1. amorphous InGaZnO4 of low density (4.75 g/cm³), Ga atom (bonded to 4 O at 1.82 to 1.86 Å), defect-free, quenched sample 7: LAK on r²SCAN geometries (remark: such values missed their lab check; a learned potential made the glass; the sign means little, as η is near 1) C_Q(⁷¹Ga) -10.0 MHz